Formula & Symmetry & Functional & Result \\
\hline
Mo2Te3S & P3m1 & r²SCAN+rVV10 & V_zz(S) -5.09 ×10²¹ V/m²; EFG asymmetry parameter η at the S site 0.00; abs(C_Q) for S 8.55 MHz; position of the highest-frequency peak in the sulfur NQR spectrum 4.27 MHz \\
orthorhombic CaSnSeS & Pmm2 & r²SCAN+rVV10 & V_zz(Se) 14.5 ×10²¹ V/m²; EFG asymmetry parameter η at the Se site 0.10; V_zz(S) -6.38 ×10²¹ V/m²; EFG asymmetry parameter η at the S site 0.30; abs(C_Q) for S 10.7 MHz; position of the highest-frequency peak in the sulfur NQR spectrum 5.43 MHz \\
ScMo2 & P63/mmc & r2SCAN & V_zz(Sc) 0.34 ×10²¹ V/m²; EFG asymmetry parameter η at the Sc site 0.00; abs(C_Q) for Sc 1.79 MHz; position of the highest-frequency peak in the scandium NQR spectrum 0.383 MHz \\
Hf3NbO & Pm-3m & r2SCAN & V_zz(Hf) 10.9 ×10²¹ V/m²; EFG asymmetry parameter η at the Hf site 0.00; abs(C_Q) for Hf 887 MHz; position of the highest-frequency peak in the hafnium NQR spectrum 190 MHz; V_zz(Nb) 0.00 ×10²¹ V/m²; V_zz(O) 0.00 ×10²¹ V/m² \\
AgTeO4 & P21/c & r2SCAN & V_zz(Ag) -5.09 ×10²¹ V/m²; EFG asymmetry parameter η at the Ag site 0.87; V_zz(Te) -17.1 ×10²¹ V/m²; EFG asymmetry parameter η at the Te site 0.20 \\
orthorhombic Sc2HfNi4Ge4 & Immm & r2SCAN & V_zz(Sc) -1.04 ×10²¹ V/m²; EFG asymmetry parameter η at the Sc site 0.81; abs(C_Q) for Sc 5.55 MHz; position of the highest-frequency peak in the scandium NQR spectrum 1.10 MHz; V_zz(Hf) 1.81 ×10²¹ V/m²; EFG asymmetry parameter η at the Hf site 0.64 \\
rhombohedral CuAsBr & R-3m & r²SCAN+rVV10 & V_zz(Cu) 2.83 ×10²¹ V/m²; EFG asymmetry parameter η at the Cu site 0.00; abs(C_Q) for Cu 15.1 MHz; position of the highest-frequency peak in the copper NQR spectrum 7.53 MHz; V_zz(As) -16.2 ×10²¹ V/m²; EFG asymmetry parameter η at the As site 0.00 \\
tetragonal Ti2RhZn & P4/mmm & r2SCAN & V_zz(Zn) -0.68 ×10²¹ V/m²; EFG asymmetry parameter η at the Zn site 0.00; abs(C_Q) for Zn 2.00 MHz; position of the highest-frequency peak in the zinc NQR spectrum 0.599 MHz \\
orthorhombic SrCaPdCu & Amm2 & r2SCAN & V_zz(Sr) 2.10 ×10²¹ V/m²; EFG asymmetry parameter η at the Sr site 0.14; abs(C_Q) for Sr 15.5 MHz; position of the highest-frequency peak in the strontium NQR spectrum 2.58 MHz; V_zz(Ca) 1.46 ×10²¹ V/m²; EFG asymmetry parameter η at the Ca site 0.85 \\
hexagonal La3PdCu2In3 & P-62m & r2SCAN & V_zz(In) 4.50 ×10²¹ V/m²; EFG asymmetry parameter η at the In site 0.28; abs(C_Q) for In 84.0 MHz; position of the highest-frequency peak in the indium NQR spectrum 13.9 MHz \\
monoclinic LaRuH5 & P21/m & r2SCAN & V_zz(La) 4.07 ×10²¹ V/m²; EFG asymmetry parameter η at the La site 0.34; abs(C_Q) for La 20.3 MHz; position of the highest-frequency peak in the lanthanum NQR spectrum 4.29 MHz; V_zz(Ru) -8.86 ×10²¹ V/m²; EFG asymmetry parameter η at the Ru site 0.37 \\
triclinic Sr2ZnNi2(PO4)4 & P1 & r²SCAN+U & V_zz(Zn) 6.02 ×10²¹ V/m²; EFG asymmetry parameter η at the Zn site 0.40; abs(C_Q) for Zn 17.7 MHz; position of the highest-frequency peak in the zinc NQR spectrum 5.17 MHz \\
LaFe9Si4 & I4/mcm & r2SCAN & V_zz(La) -4.24 ×10²¹ V/m²; EFG asymmetry parameter η at the La site 0.00; abs(C_Q) for La 21.1 MHz; position of the highest-frequency peak in the lanthanum NQR spectrum 4.53 MHz; V_zz(Si) -1.96 ×10²¹ V/m²; EFG asymmetry parameter η at the Si site 0.68 \\
Ba3Sb & Pnma & r²SCAN+rVV10 & V_zz(Sb) -6.44 ×10²¹ V/m²; EFG asymmetry parameter η at the Sb site 0.82; abs(C_Q) for Sb 84.5 MHz; position of the highest-frequency peak in the antimony NQR spectrum 23.0 MHz \\
tetragonal K3Mg2Cl6F & I4/mmm & r²SCAN+rVV10 & V_zz(Mg) -1.82 ×10²¹ V/m²; EFG asymmetry parameter η at the Mg site 0.00; abs(C_Q) for Mg 8.78 MHz; position of the highest-frequency peak in the magnesium NQR spectrum 2.63 MHz; V_zz(F) 6.21 ×10²¹ V/m²; EFG asymmetry parameter η at the F site 0.00 \\
orthorhombic Hf2AuAl & Amm2 & r2SCAN & V_zz(Al) 2.81 ×10²¹ V/m²; EFG asymmetry parameter η at the Al site 0.16; abs(C_Q) for Al 9.96 MHz; position of the highest-frequency peak in the aluminum NQR spectrum 2.97 MHz \\